crystal; space group; case; functional; result
NiSc₂Se₅; P1, triclinic; -; r2SCAN+rVV10; "density 4.92 g cm⁻³; E_hull (compound itself excluded from the hull) 115 meV per atom; cohesion energy 4.61 eV atom⁻¹"
Al₂HfSe₅; P2₁/m, monoclinic; -; r2SCAN+rVV10; "density 5.42 g cm⁻³; E_hull (compound itself excluded from the hull) 19 meV per atom; cohesion energy 4.64 eV atom⁻¹"
GeTa₄W₄S₁₆; C2/m, monoclinic; spin-restricted; r2SCAN+rVV10; "density 7.20 g cm⁻³; cohesion energy 5.81 eV atom⁻¹; D(EF) 0.316 per eV per atom"
Sn2VO6; P21/c; -; r2SCAN+U+rVV10; "density 6.32 g cm⁻³; E_hull (compound itself excluded from the hull) 24 meV per atom"